Simulation summary

a-In–Ga–Zn–O with cation ratio In:Ga:Zn = 2:1:3, In atom (bonded to 6 O at 2.12 to 2.31 Å), defect-free, quenched sample 4 by r²SCAN with semicore states (remark: such values missed their lab check, which had only other elements; a learned potential made the glass; the sign means little, as η is near 1) -> ¹¹⁵In NMR quadrupolar coupling parameter C_Q 188 MHz
germanium, defect pair of substitutional silicon and the hydrogen interstitial, net spin 0 μB at charge +1 and 1 μB at charge 0 by HSE (remark: one charge is never the lowest (negative U)) -> (+/0) level relative to the valence band maximum 0.67 eV, (+/0) level's depth below the conduction band minimum 0.12 eV
Si2N2O (Cmc21), Pt migration by the interstitial mechanism, path: the lowest for long-range travel along one line, charge 0 by r²SCAN (remark: a rival form or path lies close; not checked against measurements) -> lowest eigenvalue of the saddle-point elastic dipole tensor relative to the orientation-averaged ground state (positive for lattice expansion) -0.7 eV, second-largest eigenvalue of the migration dipole tensor P_sad − ⟨Pgs⟩, ground state averaged over its orientations, positive sign for dilation 0.9 eV, ΔP_max, largest principal elastic dipole of the transition state after subtracting the orientation-averaged ground-state dipole (positive for dilatation of the crystal) 4.0 eV
4H-silicon carbide, defect pair of a magnesium-on-silicon substitution and a magnesium-on-silicon substitution, on the hexagonal site of Si and the quasi-cubic site of Si, net spin 2 μB at charge 0 and 3 μB at charge -1, in a metastable form at charge 0 by r²SCAN (remark: may be a broken-symmetry spin state; the spin is unsure; such values missed their lab check) -> Franck–Condon shift dFC in charge state 0, from the geometry of charge state -1 0.20 eV, mean number of phonons emitted (Huang–Rhys factor) on relaxing in charge state 0 from the charge -1 geometry 3.0, ħω_eff, charge state q = 0, along the 0/-1 configuration coordinate 50 meV, Franck–Condon shift dFC in charge state -1, from the geometry of charge state 0 0.22 eV, mean number of phonons emitted (Huang–Rhys factor) on relaxing in charge state -1 from the charge 0 geometry 3.4, ħω_eff, charge state q = -1, along the 0/-1 configuration coordinate 51 meV
Ge₄Se₃S (P-1), oxygen interstitial, an ordered alloy by HSE (remark: a lower state may be missing; this method missed its lab check) -> (0/2-) level relative to the valence band maximum 1.05 eV, (0/2-) level's depth below the conduction band minimum 0.41 eV
Ta₅N₆ (P6₃/mcm), carbon interstitial, most stable site, C takes a site of N and pushes that atom out, C next to 1 N, host N displaced off the lattice sites, C taken from CH4 with release of H2 by RPBE on rescaled r²SCAN geometries (remark: not checked against measurements; the real crystal is probably full of vacancies, unlike this ideal one) -> heat of solution without zero-point correction 5.09 eV, solution energy including r2SCAN zero-point energy 4.58 eV
CoAl (Pm-3m), in tension along [211], other stresses relaxed by GGA-PBEsol -> true axial stress σt under 15% tensile strain 22.6 GPa, true axial stress σt under 17.5% tensile strain 23.2 GPa, true axial stress σt under 20% tensile strain 23.6 GPa, true axial stress σt under 22.5% tensile strain 23.6 GPa, true axial stress σt under 23.8% tensile strain 23.4 GPa, true axial stress σt under 25% tensile strain 22.8 GPa
CoSi2 (Fm-3m), added Ni atom, having taken the site of one Co, which it pushed off by r²SCAN + defect scattering theory (remark: not checked against measurements; less reliable, as a host atom has left its site) -> specific residual resistivity (dilute limit) 6.99 μΩ cm per at.%
3.7 HCl/nm² adsorbed on hydroxylated monoclinic ZrO₂(001) with an initial bridging-OH coverage of 7.5 nm⁻², reaction HCl(g) → HCl(surface, split or whole), 1.07 nm² cell by rev-vdW-DF2//r²SCAN+rVV10 (remark: not checked against measurements) -> cumulative average reaction energy up to this coverage, starting from zero -1.27 eV, incremental reaction energy, averaged from 1.9 per nm² up to this coverage -1.15 eV
dissociation of adsorbed HCOOH into adsorbed COOH and H on Ir(211) at an EtCp precoverage of 1.6 nm⁻², 1.82 nm² cell by rev-vdW-DF2 (remark: this method missed its lab check on clean surfaces' barriers) -> activation energy from the adsorbed reactant 0.33 eV, reverse activation barrier from the separately adsorbed products 1.37 eV
silicon (Fd-3m), As on Si's site at the perfect screw dislocation, Burgers vector 1/2⟨110⟩, line along ⟨110⟩, core structure: glide set, reconstructed with a double period, one defect per 15.4 Å of line by r²SCAN (remark: this method missed its lab check) -> Eb to the dislocation (q = +1, Eb > 0 attractive) 0.09 eV
triniobium aluminide (Pm-3n), free-standing 0.83 nm diameter [100] nanowire, 16 atoms per repeat, as Al4Nb12 by RPBE on rescaled r²SCAN geometries -> Fermi-level DOS per atom 0.825 states/(eV atom)
am-HfO₂ with a surface OH concentration of 6.7 per nm², C atom (in a molecule with no bond to the surface; bonded to H, C and S; one of 2 alike) of intact adsorbed thiophene, coverage 0.84 per nm² by PBEsol ΔSCF on r²SCAN+rVV10 geometries (remark: its lab check passed, but had no case like this; one small patch, and a learned potential made the glass) -> EB(C 1s) (adsorbate-free surface E_vac = 0, calibrated to one experimental line) 289.62 eV
N_O near the a-HfO₂/a-InGa₃Zn₂O₈ interface, 0.6 Å into the amorphous InGa3Zn2O8 from interface 1, at a site bonded to 1 Ga + 1 Hf + 1 Zn by HSE (remark: one site in one model; the glass itself may hold the carrier; includes a wider rearrangement of the stack; not converged with the cell's size; this method missed its lab check; includes rebonding) -> Franck–Condon (vertical) transition level from charge +2 to +3, above Ev of a-InGa₃Zn₂O₈ 0.43 eV, Franck-Condon relaxation energy in charge state +3 after the vertical transition from +2 2.04 eV, mass-weighted displacement ΔQ between charge states +3 and +2 16.0 amu^½ Å
interstitial B near the interface of amorphous SiO2 on amorphous InGaZnO4, 0.6 Å into the amorphous SiO2 from interface 2, bonded to 3 O at charge +3, bonded to 3 O at charge +1 by HSE (remark: one site in one model; one charge is only metastable; includes a wider rearrangement of the stack; the defect moves or rebonds away from this site; not converged with the cell's size; an unsure charge correction; this method missed its lab check) -> Et − Ev (+3/+1), a-SiO₂ 4.35 eV, energy from the +3/+1 transition level up to the amorphous SiO₂ CBM 3.12 eV
the aqueous cleavage of the Si-N bond of Si(NH2)(OH)2-NHSiH3 (a cluster model of silicon nitride) by HF2⁻ with NH4⁺, 3 further explicit waters, etchant at 1 mol/L, its parts already together, a second alternative to the lowest path found, associative path by PBE0-D3(BJ)/SMD//B3LYP-D4 (remark: this method missed its lab check; ωB97M-V's Si-N barriers are far below those from measured etch rates) -> Gibbs free energy barrier at 25 °C (largest rise from the reactants or any preceding minimum) 47.0 kJ/mol
hafnon (hafnium orthosilicate), defect pair of a nitrogen-on-oxygen substitution and a titanium-on-hafnium substitution, charge 0, spin 1/2, about Cs symmetry, nucleus: Hf with 7 O at 2.10 to 2.28 Å and 1 N at 2.31 Å, 2.31 Å from the atom with the most spin by DD-PBE0 on HSE06 geometries (remark: the isotropic part lacks core polarization) -> Hf-177 isotropic HFCC -16.3 MHz, ¹⁷⁷Hf dipolar HFC A_dip (A∥ = A_iso + 2A_dip) -0.57 MHz
hydroxylated anatase TiO2(001), with 4.7 terminal OH per nm², intact adsorbed aniline, coverage 0.78 per nm² by r²SCAN on r²SCAN+rVV10 geometries (remark: the real surface's full reconstruction is left out) -> ΔE_vac (adsorbate-covered minus adsorbate-free surface) -0.55 eV
clean α-Al₂O₃(0001) slab, surface Al atom (bonded to 3 O, and to O of the adsorbate; 0.2 Å above the adsorbate-free surface's top heavy atom; one of 3 alike) beside intact adsorbed dicobalt hexacarbonyl tert-butylacetylene, coverage 0.73 per nm² by r²SCAN ΔSCF on r²SCAN+rVV10 geometries (remark: its lab check passed, but had no case like this; a bond of the surface opens) -> binding energy offset of the aluminum 2p3/2 photoemission peak from the substrate's own peak 0.19 eV, initial-state Al 2p3/2 chemical shift referenced to the substrate signal -0.13 eV, final-state component of the Al 2p3/2 CLS (referenced to the substrate line) 0.32 eV
gas-phase protolysis NbH3Cp2 + HCl → NbH2Cp2Cl + H2 by PW6B95-D3(BJ)//ωB97X-D3(BJ) (remark: the same calculation in ωB97M-V missed its lab check on activation energies) -> 298 K activation enthalpy for the singlet channel measured from the separated-reactant asymptote 54.9 kJ/mol
a-In–Ga–Zn–O with cation ratio In:Ga:Zn = 3:1:1, O atom (bonded to 4 In; 3.54 Å from the defect) at an O vacancy (charge 0; the missing O was bonded to 4 In; nearest metals In at 1.8 Å, In at 2.1 Å, In at 2.4 Å, In at 2.6 Å and In at 3.8 Å) by LAK on r²SCAN geometries (remark: such values missed their lab check; a learned potential made the glass) -> ¹⁷O quadrupolar coupling constant C_Q -1.78 MHz
reaction Ru(dmpd)2* → Ru(dmpd)* + dmpd* on Ru(0001) precovered with 1.3 dmpd per nm², 1.59 nm² cell, dmpd: 2,4-dimethylpentadienyl by rev-vdW-DF2 (remark: the saddle is mainly another motion than the bond's breaking) -> Ru–C distance in the transition state, breaking bond 2.28 Å, transition-state imaginary-mode wavenumber with immobile slab atoms, sign dropped 142 1/cm, net atomic Bader charges summed over the adsorbate in the transition state -0.44 e, ZPE difference between transition state and initial state -0.13 eV
free-standing Hf₀.₅Zr₀.₅O₂ slab (parent phase: antipolar orthorhombic Pbca, orientation: (100), cation layers: 6), indexed on a 10.0 × 5.2 × 5.1 Å cell, Hf and Zr in alternate planes, with 3 H2O taken up on each face per 27 Å² cell by one-shot HSE06 on r²SCAN+rVV10 orbitals and geometries (remark: not checked against measurements; some molecules are loosely bound and turn easily; sensitive to the arrangement of H; the k-mesh can miss a band edge) -> average ionization potential of the two surfaces 7.29 eV, mean electron affinity of the two faces 1.42 eV
Si₀.₅Ge₀.₅(100) with OH on the Si atom and H on the Ge atom of every dimer, alternating sides along the row, band of the O-H stretch of weakly hydrogen-bonded OH bonded to Si (2 modes per cell) at the reacting site after the step O-H* + SiMe3(NMe2) → O-SiMe3* + HNMe2, 1.2 nm² cell by GGA-PBEsol (remark: not checked against measurements; one random arrangement of the alloy; the product may have lower forms) -> IIR per cell (E ⊥ surface) 59 km/mol